Task: estimate the DFT-r2SCAN result for a (110) slab of tetragonal La3Si2 in P4/mbm (2 La termination above La and, on the other side, La termination above Si).
Answer: average surface formation energy 1.02 J/m² and directionally averaged mean tensile surface stress f 1.2 N/m

Q: What does DFT-r2SCAN give for a (011) slab of orthorhombic La4NiSi3 in Pmm2 (2 La termination above NiSi and, on the other side, 2 La termination above 2 Si)?
A: The average surface formation energy is 1.14 J/m² and the directionally averaged mean tensile surface stress f is 1.1 N/m.

Q: What does DFT-r2SCAN give for a (0001) slab of hexagonal YPd2Ga3 in P6/mmm (3 Ga termination above YPd2 and, on the other side, YPd2 termination above 3 Ga)?
A: The average surface formation energy is 1.68 J/m² and the directionally averaged mean tensile surface stress f is 1.9 N/m.

Q: What does r2SCAN+rVV10 give for a (312) slab of monoclinic Cu2CdIn2Se5 in Cm (Cu2CdIn2Se5 termination above Cu2CdIn2Se5)?
A: The average surface formation energy is 0.53 J/m² and the directionally averaged mean tensile surface stress f is 0.3 N/m.

Task: estimate the DFT-r2SCAN result for the (111) surface of GaMo4Se8 in F-43m (ending in Mo over 3 Se and, on the other side, ending in Ga over Se).
Answer: average surface formation energy 0.67 J/m² and directionally averaged mean tensile surface stress f 0.3 N/m

Task: estimate the DFT-r2SCAN result for a (110) slab of monoclinic Cu3POSe3 in Cm (a half layer of Se termination above CuSe and, on the other side, a half layer of Se termination above Cu).
Answer: average surface formation energy 0.37 J/m² and directionally averaged mean tensile surface stress f 0.2 N/m

Q: What does DFT-r2SCAN give for the (10-11) surface of Mg2Ni3P in R-3m (ending in Mg over Ni and, on the other side, ending in Ni2P over Mg)?
A: The average surface formation energy is 1.55 J/m² and the directionally averaged mean tensile surface stress f is 1.7 N/m.

Task: estimate the DFT-r2SCAN result for a (001) slab of tetragonal CaIr2Ge2 in I4/mmm (Ca termination above Ge and, on the other side, Ge termination above 2 Ir).
Answer: average surface formation energy 1.04 J/m² and directionally averaged mean tensile surface stress f 0.4 N/m